pyrite-type MgTe2 by PBEsol => mean electron mass 0.41 electron masses
C4H9PO4S in Pc by r2SCAN+rVV10 => mean electron mass 2.92 electron masses
LuAuO2 in R-3m by vdW-DF-C09 => mean electron mass 0.54 electron masses
Ba2H3Br in P-3m1 by PBEsol => mean electron mass 0.50 electron masses
ordered Cd0.25Zn0.75Se0.5Te0.5 in R3m by LDA => mean electron mass 0.06 electron masses
Cd3Be3S2Se4 in P3m1 by HSE06 => mean electron mass 0.22 electron masses
SiO2 in P21, +3% shear, axes [100] and [010] by HSE06 => mean electron mass 0.56 electron masses [experiment: SiO2 (amorphous): electron mass 0.5 m_e (film, tunnelling effective mass, thermally grown thin oxide, Fowler-Nordheim tunnelling)]
C6N6Te3 in P21/m by rVV10 => mean electron mass 0.59 electron masses
HfSn2S5Se in Cm by r2SCAN+rVV10 => mean electron mass 0.90 electron masses
Li2Ta2SeTe3 in P3m1, at 1 GPa by TASK (remark: doubtful) => mean electron mass 0.40 electron masses
H5NCl2 in Imm2, +1.8% shear, axes [010] and [001] by HLE17 => mean electron mass 0.55 electron masses
Si2HCl5 in P21/c by TASK (remark: doubtful) => mean electron mass 3.20 electron masses
C3H12AlN in R3m by r2SCAN+D3(BJ) => mean electron mass 1.66 electron masses
C26H8Br2F14N2O4 in P-1 by r2SCAN+D4 (remark: doubtful) => mean electron mass 3.77 electron masses
AlB4N5 in I-4m2, -1.5% biaxial strain in the (100) plane by r2SCAN => mean electron mass 0.50 electron masses
CaMg5As4 in P-3m1, (0001) biaxial strain, ε = -1% by r2SCAN => mean electron mass 0.38 electron masses